According to r2SCAN, tetragonal ordered Ta$_{0.8}$Nb$_{0.2}$ in I4/m has a resistivity temperature coefficient α at 300 K of 0.35 % per K, a ρ(77 K) of 3.7 μΩ·cm, a lowest 8 nm nanowire resistivity among the three axes at 300 K of 22 μΩ·cm, a current-weighted carrier mean free path ℓ (300 K) of 2.7 nm, a Drude scattering time τ at 300 K of 4.1 fs and an electronic heat conductivity λ$_{e}$ at 300 K by the Wiedemann–Franz–Lorenz law of 37 W m⁻¹ K⁻¹.
At the PBEsol+SOC level, ThPt in Cmcm shows a resistivity temperature coefficient α at 300 K of 0.34 % per K, a ρ(77 K) of 4.0 μΩ·cm, a lowest 8 nm nanowire resistivity among the three axes at 300 K of 28 μΩ·cm, a current-weighted carrier mean free path ℓ (300 K) of 8.0 nm, a Drude scattering time τ at 300 K of 13 fs and an electronic heat conductivity λ$_{e}$ at 300 K by the Wiedemann–Franz–Lorenz law of 40 W m⁻¹ K⁻¹.